Calculated properties

- t-tellurium: PBE+D3(BJ) shear modulus (Hill average) 23.90 GPa, Young's modulus (Hill average) 58.81 GPa, energy relative to the P3221 structure 0.00 meV/atom, Poisson's ratio (Hill average) 0.231 [observed: shear modulus = 15.4 GPa, Young's modulus = 41 GPa, Poisson's ratio = 0.33 (hexagonal)]
- Mg2Zn3Se2Te3 [R3m]: r2SCAN meta-GGA mean electron mass 0.16 electron masses
- YGa3N4 [Pm-3m]: DFT (PBE) shear modulus (Hill average) 99.53 GPa, Young's modulus (Hill average) 248.7 GPa, elastic constant C11 251.4 GPa, elastic constant C12 122.1 GPa, elastic constant C44 132.9 GPa, Poisson's ratio (Hill average) 0.249
- As1 In4 N3 [Amm2, no. 38], +2% biaxial strain in the (010) plane: DFT-LDA density of states within about 0.2 eV of the Fermi level 0.113 states/eV per atom, energy relative to the unstrained cell 7.674 meV/atom, mean in-plane stress, positive in tension 3.402 GPa
- Co1 Cs2 F6 Na1 [R-3m, no. 166], -0.5% biaxial strain in the (0001) plane: r2SCAN+rVV10 volume 16.4 Å³ per atom
- Cu3SbSe4 [I-42m], +2% biaxial strain in the (001) plane: PET-OMAD-S (machine-learned potential) energy relative to the unstrained cell 2.938 meV/atom, mean in-plane stress, positive in tension 1.046 GPa
- In3 N2 Sb1 [Imm2, no. 44]: r2SCAN+rVV10 density of states within about 0.2 eV of the Fermi level 0.182 states/eV per atom
- C2 Ge1 Ti4 Zn1 [P-6m2, no. 187], +1% biaxial strain in the (10-10) plane: DFT (PBEsol) density of states within about 0.2 eV of the Fermi level 0.509 states/eV per atom